DFT results

formula & system & method & remark & result \\
\hline
amorphous oxide of In and Ga in the atomic ratio 1:5 & O atom (neighbours Ga at 1.87 Å (which has 5 O), Ga at 1.97 Å (4 O), In at 2.03 Å (6 O); 3.56 Å from the defect) at an O vacancy (charge 0; the missing O was bonded to 4 Ga; nearest metals Ga at 1.9 Å, Ga at 1.9 Å, Ga at 2.4 Å, Ga at 2.8 Å and Ga at 3.1 Å) & r2SCAN ΔSCF & not checked against measurements; a learned potential made the glass; includes a lasting rearrangement of the glass & core-electron binding energy shift ΔCEBE of O 1s from the O mean in the defect-free film -0.78 eV \\
amorphous indium gallium zinc oxide with an atomic ratio of In:Ga:Zn = 10:1:1 & O atom (neighbours In at 2.07 Å (which has 5 O), In at 2.08 Å (5 O), In at 2.17 Å (6 O); 2.62 Å from the defect) at an O vacancy (charge 0; the missing O was bonded to 3 In and 1 Zn; nearest metals In at 2.1 Å, In at 2.1 Å, Zn at 2.6 Å, In at 2.9 Å and Zn at 3.7 Å) & LAK on r2SCAN geometries & such values missed their lab check; a learned potential made the glass; the sign means little, as η is near 1 & ¹⁷O quadrupole coupling C_Q (eQV_zz/h) -3.70 MHz; asymmetry parameter η of the electric field gradient tensor 0.87 \\
surface-hydroxylated (0001) α-Al$_{2}$O$_{3}$ (areal density of bridging OH = 15.3 nm⁻²) & surface O atom (bonded to H and 2 Al, and to Al of the adsorbate; 0.1 Å above the adsorbate-free surface's top heavy atom) beside the adsorbed product of the step O-AlMe(OiPr)* + H2O → O-Al(OH)(OiPr)* + CH4 (earlier: AlMe2(OiPr) monomer binds at O-H and loses Me as CH4), coverage 0.73 per nm² & PBEsol ΔSCF on r2SCAN+rVV10 geometries & its lab check passed, but had no case like this; the product may have lower forms & binding energy E$_{b}$ of the oxygen 1s level with respect to the vacuum level of the surface without adsorbates (calibrated to one measured line) 536.77 eV; O 1s CLS relative to the substrate component 2.43 eV \\
unmodified gold (111) & ordered monolayer of the alkyne C6H10 (R-C≡CH → RCC* + ½ H2, R = butyl), 3.92 molecules per nm², 2 per cell & optB88-vdW on rev-vdW-DF2 geometries & not checked against measurements; noisy by about 0.05 eV; without the herringbone reconstruction & φ (uncoated substrate) 5.51 eV \\
amorphous oxide of Ga and Zn in the atomic ratio 5:1 & Ga atom (neighbours O at 1.87, 1.88 and 1.90 Å; nearest metal Ga at 2.86 Å; 1.7 Å from the defect) with the most spin in its sphere at an O vacancy with one H 2.9 Å away (charge 0; as H on metal; the missing O was bonded to 3 Ga; the metals nearest to the vacant site are Ga at 1.7 Å, Ga at 1.8 Å, Ga at 2.2 Å, Ga at 3.4 Å and Ga at 3.4 Å) & LAK on r2SCAN geometries & not checked against measurements; a learned potential made the glass; the isotropic part lacks core polarization; this form is never the stable one in HSE06 & isotropic hyperfine parameter for ⁶⁹Ga 2417 MHz; smallest-magnitude principal value of the ⁶⁹Ga hyperfine tensor 2343 MHz; principal value of A(⁶⁹Ga) with the second-largest magnitude 2344 MHz; largest-magnitude ⁶⁹Ga A-tensor principal component 2565 MHz \\
a single S adatom on monolayer WSe2 & - & HSE06+D3(BJ)//r2SCAN+rVV10 & not checked against measurements & adatom adsorption energy E$_{ads}$ (gas-phase atom as zero, negative if bound) -1.739 eV \\
reaction Co(Me-amd)2(g) + 2 SiH2I2(g) → CoSi2(s) + 2 C2H2(g) + 4 HCN(g) + 7 H2(g) + 2 I2(g) & Me-amd: N,N'-dimethylacetamidinate & optB88-vdW//rev-vdW-DF2 & this method missed its lab check, putting depositions too far uphill & ΔE$_{rxn}$ (electronic) 12.06 eV; Gibbs free energy of reaction at 200 °C and 1 bar partial pressure of each gas 2.94 eV; Gibbs free energy of reaction at 300 °C and 1 bar partial pressure of each gas 1.39 eV; Gibbs free energy of reaction at 400 °C and 1 bar partial pressure of each gas -0.19 eV \\
amorphous SiO2 with 1.4 free OH per nm² & one impact of a neutral 25 eV Xe atom, incident along the normal, on a line that passes 0.34 Å from O 0.6 Å below the top and 1.46 Å from Si 1.2 Å below the top, slab at 0 K, depths below the host's highest atom, negative above it & r2SCAN molecular dynamics & one trajectory, not a mean; a learned potential made the glass & distance from the projectile to the nearest atom at 64.3 fs 2.17 Å; distance from the projectile to the nearest atom at 85.3 fs 2.41 Å; distance from the projectile to the nearest atom at 176.8 fs 3.29 Å; distance from the projectile to the nearest atom at 295.3 fs 2.74 Å; distance from the projectile to the nearest atom at 416.8 fs 3.15 Å; distance from the projectile to the nearest atom at 578.8 fs 3.16 Å \\